First-principles data

According to PBEsol, a slab model of the (110) surface of CaLaS$_2$ (about 12 Å thick ({100} on the underlying cubic axes), with Mg for the outermost Ca) has a density of states within about 0.2 eV of the Fermi level of 0.401 states/eV per atom.
At the MACE-MPA-0 (machine-learned potential) level, LaCr2SiGeC (P4mm) shows a volume of 15.1 Å³/atom.
At the BLYP level, the (1 0 0) surface plane of magnesium silicide (Mg$_2$Si) (P4/nmm, #129) (10.3 Å film) shows a work function of 3.07 eV.
At the TM level, the (0 0 1) Au$_3$Cu$_2$ surface (Immm, #71) (22.5 Å film) shows a work function of 4.97 eV.